Calculated properties

compound; system; theory; remark; quadrupole coupling C_Q of ⁶⁷Zn [MHz]; field-gradient asymmetry η
amorphous InGaZnO₄; "Zn atom (bonded to 4 O; 3.41 Å from the defect) at interstitial H (charge -1; as H on metal; nearest metals In at 1.8 Å, Zn at 2.0 Å, Ga at 2.9 Å, Ga at 3.0 Å and Ga at 3.2 Å)"; DFT-r2SCAN; "such values missed their lab check; a learned potential made the glass; usually not the lowest form at this charge; includes a lasting rearrangement of the glass"; -18.1; 0.73